Calculated properties

HSE06-D3(BJ)//r²SCAN+rVV10 run on (101) surface of α-cristobalite SiO₂ with 4.9 Q³ silanols per nm², reaction Mg-O-H* + AlMe3 → Mg-O-AlMe2* + CH4 (next cycle's ligand exchange; following O-H* + MgCp2 → O-Mg(C5H5)* + CpH and then O-Mg(C5H5)* + H2O → O-Mg(OH)* + CpH; the grafted Mg is bonded to two O and one OH of the surface), 1.63 nm² supercell (remark: not checked against measurements; includes a rearrangement of the surface; other bonds change too; the reference surface relaxed to a lower form; the starting fragment isn't quite the equation's; the surface rearranged as it relaxed) finished: E(pre-reaction complex) − E(surface) − E(gas-phase reactant) = -1.53 eV
HSE06-D3(BJ)//r²SCAN+rVV10 run on β-Si₃N₄(0001) with NH₂ at 6.0 × 10¹⁴ cm⁻² and NH at 6.0 × 10¹⁴ cm⁻², reaction N-H* + Al(OiPr)3 → N-Al(OiPr)2* + iPrOH (first ligand exchange), 1.50 nm² supercell (remark: not checked against measurements) finished: E(pre-reaction complex) − E(surface) − E(gas-phase reactant) = -2.42 eV, E(separated products) − E(separated reactants) = -0.17 eV, ΔE_rxn (separated reactants → separated products, best site found) = -1.34 eV, energy change on going from infinitely separated reactants to surface-bound products, before any desorb = -1.65 eV, energy change on desorption of the product molecule (adsorbed → gas) = 1.48 eV
r²SCAN+rVV10 run on (2×1) phase of H-covered Ge(001), reaction GeH3SiH3(g) + H* → SiH3* + GeH4(g) (exchange with a surface group; the molecule's Si atom gives one of its own H atoms to the leaving group, and takes the surface's) at a surface Ge atom, 2.56 nm² surface cell (remark: not checked against measurements) finished: adsorption energy before reaction, E(adsorbed) − E(separated) = -0.37 eV, energy of reaction between isolated reactants and isolated products = -0.28 eV, reaction energy excluding product desorption (separated reactants to adsorbed products) = -0.46 eV, energy needed to release the adsorbed product into the gas phase = 0.18 eV
HSE06-D3(BJ)//r²SCAN+rVV10 run on (2×1)-reconstructed Si(100) carrying one Cl on every dimer atom, etch step (*O)2(*SiCl)SiCl + Cl(g) → (*O)2SiCl2 + *SiCl• (Cl• breaking the Si-Si dimer bond; O inserted in two of its back bonds), 1.18 nm² surface cell (remark: not checked against measurements; without the halogen atom's spin-orbit coupling) finished: E_ads of the reactant prior to reaction (more negative = stronger binding) = -0.21 eV
r²SCAN+rVV10 run on H-covered AlN(0001)-(2×2) surface with N adatoms, reaction H(g) + H* → H2(g) (abstraction by a radical) at a surface N adatom, 1.00 nm² surface cell (remark: not checked against measurements) finished: adsorption energy before reaction, E(adsorbed) − E(separated) = -0.04 eV, energy of reaction between isolated reactants and isolated products = 0.42 eV, reaction energy excluding product desorption (separated reactants to adsorbed products) = 0.38 eV, energy needed to release the adsorbed product into the gas phase = 0.05 eV
HSE06-D3(BJ)//r²SCAN+rVV10 run on clean GaAs(111)B(2×2) slab, reaction GaCl3(g) → GaCl2* + Cl* (dissociative adsorption) at two atoms of one trimer (bare As and bare As), 1.66 nm² surface cell (remark: not checked against measurements) finished: adsorption energy before reaction, E(adsorbed) − E(separated) = -1.12 eV, energy of the product relative to the separated reactants = -0.64 eV
ωB97M-V//r²SCAN+rVV10 run on H-capped InP(001)-2×2, reaction GaCl3(g) + H* → GaCl2* + HCl(g) (exchange with a surface group; the molecule's Cl atom bonds to the surface group's H atom, and the rest of the molecule stays on the surface) at a surface P atom, each dimer carrying one hydrogen atom, supercell area 1.39 nm² (remark: not checked against measurements) finished: adsorption energy before reaction, E(adsorbed) − E(separated) = -1.93 eV, energy of reaction between isolated reactants and isolated products = 0.33 eV, reaction energy excluding product desorption (separated reactants to adsorbed products) = -0.01 eV, energy needed to release the adsorbed product into the gas phase = 0.34 eV